With PBEsol (partly with r2SCAN force constants) + T-matrix and Boltzmann transport, we obtain for an Al(Si) center in β-Si3N4 [P63/m] (direction-averaged, q = -1, n_def = 1e20 cm⁻³, carrier-phonon scattering not included) (remark: the same calculation in r2SCAN missed its lab check on dopants that give free carriers; the defect's scattering is probably a little low; this method makes the pure crystal's conductivity far too high) a lattice thermal conductivity (T = 300 K, boundary mean free path Λ_b = 20 nm) of 20.7 W m-1 K-1, a lattice thermal conductivity (T = 300 K, boundary mean free path Λ_b = 100 nm) of 47.4 W m-1 K-1 and a lattice thermal conductivity (T = 300 K, boundary mean free path Λ_b = 1000 nm) of 92.6 W m-1 K-1.